When orthorhombic NaO4Ti2 in Imma is calculated with r2SCAN (remark: the magnetic order is undecided), the largest local moment is 0.30 μ_B, the μ0M is 0.11 T, the magnitude of the spin polarisation of the Fermi-level density of states is 23 % and the energy gain of the FM state over the most stable alternative spin configuration is 1 meV per magnetic atom.

When rhombohedral Ce2F4Se in R-3m is calculated with r2SCAN (remark: the magnetic order is undecided), the largest local moment is 0.94 μ_B, the μ0M is 0.00 T and the energy gain of the FM state over the most stable alternative spin configuration is -1 meV per magnetic atom.

We ran HSE06 on Fe3CrO6 in R32 and found that its largest local moment is 3.98 μ_B, its μ0M is 0.00 T and its energy gain of the FM state over the most stable alternative spin configuration is -185 meV per magnetic atom.

We ran r2SCAN+U on monoclinic FFe2GeO4 in C2/c and found that its largest local moment is 3.96 μ_B, its μ0M is 0.00 T and its energy gain of the FM state over the most stable alternative spin configuration is -17 meV per magnetic atom.

When Sc2HfWOs2 in P4/mmm is calculated with r2SCAN, the largest local moment is 1.49 μ_B, the μ0M is 0.00 T, the magnitude of the spin polarisation of the Fermi-level density of states is 0.0 % and the energy gain of the FM state over the most stable alternative spin configuration is -42 meV per magnetic atom.

We ran r2SCAN+U on CsMnPO4 in R-3 and found that its largest local moment is 4.25 μ_B, its μ0M is 0.00 T and its energy gain of the FM state over the most stable alternative spin configuration is -67 meV per magnetic atom.

When tetragonal AlLi2MnTe4 in I-4 is calculated with PBE, the largest local moment is 3.80 μ_B, the μ0M is 0.19 T, the magnitude of the spin polarisation of the Fermi-level density of states is 100 % and the energy gain of the FM state over the most stable alternative spin configuration is 52 meV per magnetic atom.

We ran r2SCAN on cubic BiSm3 in Pm-3m (remark: 4f moments left out) and found that its largest local moment is 0.09 μ_B, its μ0M is 0.04 T, its magnitude of the spin polarisation of the Fermi-level density of states is 10 % and its energy gain of the FM state over the most stable alternative spin configuration is 1 meV per magnetic atom.

When tetragonal Cs2CuF6 in I4/mmm is calculated with PBE, the largest local moment is 0.44 μ_B, the μ0M is 0.06 T and the energy gain of the FM state over the most stable alternative spin configuration is 0.0 meV per magnetic atom.

We ran r2SCAN+U on Ba2La2MnW2O12 in R-3m and found that its largest local moment is 4.10 μ_B, its μ0M is 0.00 T and its energy gain of the FM state over the most stable alternative spin configuration is -4 meV per magnetic atom.

When MnNiBi in P4/nmm is calculated with r2SCAN+rVV10, the largest local moment is 3.99 μ_B, the μ0M is 0.95 T, the magnitude of the spin polarisation of the Fermi-level density of states is 18 % and the energy gain of the FM state over the most stable alternative spin configuration is 49 meV per magnetic atom.

When triclinic Ca2Fe3O9Y2 in P1 is calculated with r2SCAN, the largest local moment is 3.73 μ_B, the μ0M is 0.00 T and the energy gain of the FM state over the most stable alternative spin configuration is -5 meV per magnetic atom.

When tetragonal FeLiO4Si in I-4 is calculated with r2SCAN+U, the largest local moment is 3.85 μ_B, the μ0M is 0.00 T and the energy gain of the FM state over the most stable alternative spin configuration is -0.9 meV per magnetic atom.

We ran r2SCAN+U+rVV10 on orthorhombic FO3V2 in Cmcm and found that its largest local moment is 1.45 μ_B, its μ0M is 0.56 T and its energy gain of the FM state over the most stable alternative spin configuration is 11 meV per magnetic atom.

We ran r2SCAN+rVV10 on tetragonal AsKV in P4/nmm (remark: the magnetic order is undecided) and found that its largest local moment is 2.49 μ_B, its μ0M is 0.48 T, its magnitude of the spin polarisation of the Fermi-level density of states is 100 % and its energy gain of the FM state over the most stable alternative spin configuration is 1 meV per magnetic atom.

When monoclinic Cs4Ni2O5 in C2/m is calculated with r2SCAN, the largest local moment is 1.56 μ_B, the μ0M is 0.00 T and the energy gain of the FM state over the most stable alternative spin configuration is -208.3 meV per magnetic atom.